Q: What does ωB97X-D3(BJ) give for gaseous ScClF2?
A: The dipole moment is 0.57 D.

Task: estimate the rev-vdW-DF2//r2SCAN+rVV10 result for SiF₄ on Si(110) whose top Si atoms each carry one H (adsorbed without dissociation, 0.80/nm²) (remark: not checked against measurements).
Answer: ΔE_ads (negative means binding) -0.15 eV